Simulation summary

formula  symmetry  theory  plasma energy ħω_p [eV]  rms electron group velocity at EF [×10⁵ m/s]  ρ0λ product [×10⁻¹⁶ Ω m²]  minimum plasma frequency [eV]  maximum plasma frequency [eV]  ρλ product along the best axis [×10⁻¹⁶ Ω m²]
SrPtAs2  P2/m  r2SCAN  2.40  7.09  63.1  1.65  2.83  46.9
Sc4AgS2  Cmcm  r2SCAN  2.25  2.82  30.4  1.61  3.08  18.5
Zn6Al  No. 125  r2SCAN  7.96  12.6  10.3  7.73  8.07  9.98
ordered Hf0.375Zr0.5Ti0.125  No. 25  r2SCAN  3.11  2.77  15.3  2.91  3.44  13.3
Hf2ZrMn  No. 63  r2SCAN  2.41  2.66  24.2  1.27  3.59  11.4
Sr2Pd3AuSn4  P-4m2  r2SCAN  4.88  7.03  15.0  3.30  5.50  11.6
Y5RuSi2  No. 55  r2SCAN  1.96  2.25  31.4  1.70  2.35  22.5
Hf5Fe4Pt  No. 123  r2SCAN  3.46  4.12  18.6  3.06  3.64  16.7